DFT results

With DFT (r2SCAN), we obtain for the coincidence interface of Cu(111) with N-terminated wurtzite AlN(000-1) (matched at 13:9 surface cells, rotated by 13.9°, AlN strained by -2.2% and -2.2%) (remark: not checked against measurements; an idealized interface; the clean interface may be only metastable) a work of cleavage in Cu, interfacial layer retained at the interface of 3.40 J/m2. With r2SCAN+rVV10, we obtain for the coincidence interface of Cu(111) with C-terminated 3C-SiC(-1-1-1) (near-coincidence 13:9 cell, rotated through 13.9°, SiC layer under -1.4% and -1.4% in-plane strain) (remark: not checked against measurements; an idealized interface) a work of cleavage in Cu, interfacial layer retained at the interface of 3.98 J/m2.